Computed values

RbHgAs (P63/mmc); r2SCAN+rVV10; shear modulus: 19 GPa; E-modulus: 47 GPa